Within PBE+D3(BJ), SnO (space group Pmn2₁, #31) (-1% uniaxial strain along [001]) is found to have a lattice parameter a of 3.356 Å, a calculated density of 6.068 g/cm3, a mean distance to the closest neighbouring atom of 2.154 Å, a distance from oxygen to the closest atom in its first coordination shell of 2.154 Å and a mean strain normal to the load axis of 0.219 %. When unstrained SnO (tP4, P4/nmm) is measured, the density is 6.45 g/cm³.